Simulation summary

We ran r2SCAN on interstitial iron (Fe_i) in zinc-blende GaAs (spin magnetic moments of 4 and 3 μB in charge states +2 and +1, respectively, metastable in charge state +1) (remark: this method missed its lab check) and found that its (2+/+) defect level above the top of the valence band is 0.16 eV and its (2+/+) defect level below the bottom of the conduction band is 0.80 eV.

When the etch step (*O)SiF3 + H2O(g) + H2O(g) → *OH + H2O(g) + SiF3(OH)(g) (H2O breaking the last Si-O back bond, with a second H2O as the proton's relay; once the site has reacted with 2 HF) on (101)-oriented α-cristobalite SiO2 with 4.9 single surface silanol groups per square nanometer (supercell cross-section 1.63 nm²) is calculated with HSE06-D3(BJ)//r²SCAN+rVV10 with a CCSD(T) cluster correction (remark: r2SCAN+rVV10 missed its lab check on barriers; a higher saddle may lie on the way; the saddle covers only a later part of the step; the saddle covers only part of the step), the transition-state energy relative to the adsorbed products is 0.83 eV.

When a Ga atom (bonded to 4 O; 3.20 Å from the defect) at an O vacancy holding one H (charge -1; as H on metal; the missing O was bonded to 2 In and 1 Ga; nearest metals In at 1.8 Å, In at 1.8 Å, Ga at 2.1 Å, In at 3.1 Å and Ga at 3.2 Å) in amorphous multicomponent oxide with In, Ga and Zn cations in a mole ratio of 4:2:3 is calculated with r2SCAN (remark: such values missed their lab check; a learned potential made the glass; it may ionize in a larger cell; metals trap two of the electrons, and in HSE06 such forms are almost never as stable as charge +1), the ⁷¹Ga C_Q is 16.3 MHz and the electric-field-gradient (EFG) asymmetry η is 0.59.

We ran r²SCAN-D4/SMD//B3LYP-D4 on the aqueous reaction HBr + Al(OH)2(AsH2)(H2O) → AsH3 + AlBr(OH)2(H2O) (undissociated molecules at 1 mol/L in pure water, no explicit solvent) (remark: checked against only a few measurements) and found that its Gibbs free energy change for the reaction at 25 °C is -121.2 kJ mol⁻¹.